CoNi₁₄Pt in Amm2 | r²SCAN | 3d-projected local density of states at the Fermi level per eV per cobalt atom: 1.16 | 3d-projected local density of states at the Fermi level per eV per nickel atom: 1.06 | 5d-projected local density of states at the Fermi level per eV per platinum atom: 0.38